crystal  space group  case  functional  remark  result
Cd2Zn5HgS2Te6  Amm2, #38  -  TPSSh  doubtful: it includes the strain energy of another functional's geometry  energy of mixing ΔE_mix (reference states: CdHg3STe3 and CdZn3STe3, both in space group Pmm2) 1.912 meV/atom
MgZr3Co2(110)  P4/mmm, #123  film 4.3 angstroms in thickness  DFT-r2SCAN  -  magnetic moment per atom 0.0 μ_B/atom
TeAsCl  P6_3mc, #186  -  HISS  -  electron effective mass 0.22 m0
NbFe2  Fd-3m, #227  neutral Nb_{Fe}, 24-site supercell, μ_Fe at the Fe-rich limit  DFT-PBEsol  -  E_form 1.6 eV
Sc2Co3Al  R-3m, #166  Cd_{Al}, site fraction 1/4  DFT-PBEsol  doubtful: it relaxed to a cell whose proportions differ from the given one's by over 8%  density of states within about 0.4 eV of the Fermi energy 1.170 states/eV per atom; spin polarization around the Fermi energy -30.80 %; total spin moment per cell 4.951 μB; maximum spin magnetic moment on a single atom 0.517 μB
Fe4CoPt2Ni(110)  P4mm, #99  film 9.4 angstroms in thickness  DFT-PBEsol  doubtful  spin polarization around the Fermi energy -56.59 %
Zr2PdAu  P4/mmm  neutral Au vacancy, 32-atom cell  DFT-r2SCAN  -  density of states within about 0.4 eV of the Fermi energy 0.991 states/eV per atom
CoCuAl4  P3m1, #156  Si_{Al} (next to 9 Al and 3 Cu), site fraction 1/16  optB88-vdW  -  density of states within about 0.4 eV of the Fermi energy 0.502 states/eV per atom; spin polarization around the Fermi energy -12.90 %; total spin moment per cell 2.228 μB; maximum spin magnetic moment on a single atom 0.585 μB
CsK2AsO4  I-42m, #121  -  SevenNet-l3i5 (machine-learned potential)  -  Voigt–Reuss–Hill shear modulus 10.30 GPa; isotropic Young's modulus in the Voigt–Reuss–Hill (VRH) scheme 27.79 GPa; stiffness matrix element C11 62.91 GPa; stiffness matrix element C12 16.11 GPa; stiffness matrix element C13 25.93 GPa; stiffness matrix element C33 29.73 GPa
YPd5Te  P4/mmm, #123  neutral Y_{i}, 28-atom simulation cell, with respect to the elemental phases  SevenNet-l3i5 (machine-learned potential)  -  E_form -1.0 eV
AuSO4 (gold(II) sulfate)  I-4, #82  -  DFT (LDA)  doubtful: the average over energy may be far from the value at the Fermi level itself, and can even change the other way  density of states within about 0.4 eV of the Fermi energy 0.418 states/eV per atom
AlSn4  Ccce  -  DFT-r2SCAN  doubtful  density of states within about 0.2 eV of the Fermi energy 0.465 states/eV per atom
V6Ga2CN  C2/m, #12  -  mBEEF  doubtful: it includes the strain energy of another functional's geometry  energy of mixing ΔE_mix (reference states: V3GaC and V3GaN, both in space group Cmcm) -2.277 meV/atom
Sc2ZrCoCu2Al3  Amm2  (010) surface, 22.6 Å film  HISS  doubtful: it includes the strain energy of another functional's geometry  surface energy γ 1.6 J m-2
CsCdAs  P4/nmm, #129  -  r2SCAN+rVV10  -  ΔH_f -0.6 eV per atom
MgNi3  C2/m  In substituting for Mg (20-fold site), 1 in 9  DFT-r2SCAN  -  a-axis lattice constant 8.187 Å; unit-cell parameter b 4.727 Å; c 8.288 Å; avg. dopant–NN distance (20 neighbors) 3.001 Å; change in cell volume per atom 0.269 %